Simulation summary

α-quartz SiO₂(0001) with a geminal silanol density of 9.7 nm⁻², etch step (*O)2SiF2 + H2S(g) → (*O)SiF2(SH) + *OH (H2S breaking the Si-O back bond), 1.44 nm² cell; transition-state theory on RPBE//r2SCAN+rVV10 (remark: r2SCAN+rVV10 missed its lab check on barriers; a higher saddle may lie on the way); log₁₀[r(1 Torr, 25 °C)/s⁻¹] for reaction from the gas phase (r per free site) -37.0; log₁₀[r(1 Torr, 250 °C)/s⁻¹] for reaction from the gas phase (r per free site) -20.5; log₁₀[r(1 Torr, 600 °C)/s⁻¹] for reaction from the gas phase (r per free site) -11.6; decadic logarithm of the barrier-crossing rate constant in s⁻¹ from the adsorbed state at 25 °C -28.6
H-terminated Si(100)-(2×1), one H per dimer atom, etch step (*Ge)2(*SiH)SiH + H2O2(g) → (*Ge)(*SiH)SiH(OH) + *Ge(OH) (H2O2 breaking the Si-Ge back bond; Ge in place of two of the site's Si neighbours), 1.18 nm² cell; transition-state theory on r2SCAN+rVV10 (remark: this method missed its lab check on barriers; a lower path may exist; a structure isn't fully relaxed); log10 of the rate of passing over the activation barrier in s⁻¹ per available site, gas reactant at 1 Torr, 25 °C -8.2; log10 of the rate of passing over the activation barrier in s⁻¹ per available site, gas reactant at 1 Torr, 250 °C -3.7; log10 of the rate of passing over the activation barrier in s⁻¹ per available site, gas reactant at 1 Torr, 600 °C -1.0; common logarithm of the elementary-step rate constant in s⁻¹ at 25 °C, referenced to the adsorbed state -2.5; common logarithm of the elementary-step rate constant in s⁻¹ at 250 °C, referenced to the adsorbed state 3.8; common logarithm of the elementary-step rate constant in s⁻¹ at 600 °C, referenced to the adsorbed state 7.2
clean Si(001) 2×1, reaction SiHCl3(g) → SiCl3* + H* (dissociative adsorption) at the two atoms of one dimer (bare Ge and bare Ge), 2.36 nm² cell; transition-state theory on RPBE//r2SCAN+rVV10 (remark: r2SCAN+rVV10 missed its lab check on barriers); log10 of the gas-surface reaction rate in s⁻¹ per free site at a reactant gas pressure of 1 Torr and 400 °C -5.4; log10 of the gas-surface reaction rate in s⁻¹ per free site at a reactant gas pressure of 1 Torr and 600 °C -3.9; log10 of the gas-surface reaction rate in s⁻¹ per free site at a reactant gas pressure of 1 Torr and 800 °C -2.8; log10 of the gas-surface reaction rate in s⁻¹ per free site at a reactant gas pressure of 1 Torr and 1000 °C -2.1